Simulation summary

We ran r²SCAN+rVV10//rev-vdW-DF2 on the reaction Ru(C2H5)Cp(CO)2* → RuCp(CO)2* + C2H5* on Ru(0001) precovered with 7.5 NH per nm² (A = 1.59 nm²) (remark: the same calculation in rev-vdW-DF2 missed its lab check on clean surfaces' barriers) and found that its activation energy (Ea) relative to the adsorbed reactant state is 0.92 eV, its transition-state energy relative to the gas-phase reactant is -1.51 eV and its change in transition-state energy from the clean surface, with both energies relative to the gas is 1.41 eV.
We ran RPBE//rev-vdW-DF2 on the decomposition step of surface-bound cyclic CCCH2CHCHCHCH2CH to cyclic CCCH2CHCHCCH2CH plus adsorbed H on Rh(111) and found that its activation energy (Ea) relative to the adsorbed reactant state is 0.79 eV.
We ran RPBE//rev-vdW-DF2 on CH3N(CH2)NH2* dissociation into CH3NCH2* and NH2* on Mo(110) and found that its activation energy (Ea) relative to the adsorbed reactant state is 0.33 eV.
We ran r²SCAN+rVV10//rev-vdW-DF2 on the reaction N2H4* → 2 NH2* on Ir(111) precovered with 1.9 (MeCp) per nm² (1.61 nm² cell) (remark: the same calculation in rev-vdW-DF2 missed its lab check on clean surfaces' barriers) and found that its activation energy (Ea) relative to the adsorbed reactant state is 0.35 eV and its reverse reaction barrier with respect to separately adsorbed products is 1.52 eV.
When the surface reaction SiH(ads) → H(ads) + Si(ads) on Si-terminated C54-phase TiSi2(111) is calculated with optB88-vdW//rev-vdW-DF2 (remark: the same calculation in rev-vdW-DF2 missed its lab check), the activation energy (Ea) relative to the adsorbed reactant state is 0.38 eV.